Computed values

Y$_3$Ni$_2$RhAs$_3$ (space group Cmcm)
functional: r2SCAN meta-GGA
mean atomic volume: 18.7 Å3/atom